Simulation summary

Compound & Space group & System & Functional & Remark & Result \\
\hline
B2 RuZr & - & -1.2% biaxial strain in the (001) plane & PBEsol & without LO-TO splitting & highest phonon wavenumber at q = 0 (without LO–TO splitting) 197 cm-1 \\
GeZr3O8 & R-3m & - & PBEsol & - & formation enthalpy -2.88 eV atom⁻¹ \\
CoFeB2 & P2_1/m & +1% uniaxial strain along [100] & PBE & - & DOS near EF (about ±0.2 eV) 0.648 states/eV per atom; near-EF spin polarization -66.76 %; max. atomic spin moment ms 1.106 μB; energy relative to the unstrained structure 0.766 meV/atom; uniaxial stress σ (positive in tension) 3.154 GPa \\
Li4Au2SiSn & R3m & - & PBEsol & - & DOS near EF (about ±0.2 eV) 0.248 states/eV per atom \\
VTi2HfO8 & Pmmm & -2% uniaxial strain along [001] & PBE & - & mean atomic volume 10.9 Å3/atom \\
VMg4N4 & P-43m & no spin & PBEsol & - & mean atomic volume 12.1 Å3/atom \\
ReW3Se8 & Pmm2 & - & r²SCAN & - & DOS near EF (about ±0.4 eV) 0.203 states/eV per atom \\
Mn2CdTe3 & P3m1 & +2% uniaxial strain along [0001], other dimensions held & PBEsol & - & net magnetic moment μ 0.00 Bohr magnetons per atom \\
LuFe2Si2 & I4/mmm & - & PBEsol & - & DOS near EF (about ±0.2 eV) 0.906 states/eV per atom; ħω_p (directional average) 4.115 eV; Drude plasma frequency for light polarized in the basal plane 3.655 eV; Drude ħω_p (c-axis component) 4.909 eV; direction-averaged ρλ 10.12 10⁻¹⁶ Ω m²; bulk resistivity × MFP, basal plane 11.80 10⁻¹⁶ Ω m² \\
MoOSe & P4/nmm & - & LDA (VWN) & - & calculated bandgap energy 0.00 eV \\
NiPtCoFe & Pmmm & +2% biaxial strain in the (001) plane & PBEsol & - & longest Fe–X distance (X = first-shell neighbor) 2.599 angstrom; out-of-plane strain ε⊥ for the (001) orientation -2.005 % \\
Ta2PdS3Se3 & - & freestanding sheet, +4.8% uniaxial strain in its plane, at right angles to a shortest lattice vector, other dimensions held & PBEsol & - & WF 5.48 eV \\